Simulation summary

Task: estimate the r2SCAN result for HfPd2Cu (No. 123).
Answer: mean Bader charge (Hf) 1.78 e, mean Bader charge (Pd) -0.89 e and mean Bader charge (Cu) -0.01 e

Q: What does r2SCAN give for YScMg (I4mm)?
A: The mean Bader charge (Mg) is -0.80 e.

Q: What does r2SCAN give for Ac2Ni2In (Cmmm)?
A: The mean Bader charge (Ac) is 1.42 e, the mean Bader charge (Ni) is -0.95 e and the mean Bader charge (In) is -0.93 e.

Q: What does r2SCAN give for La2YMg6 (No. 191)?
A: The mean Bader charge (La) is 0.45 e and the mean Bader charge (Y) is 0.74 e.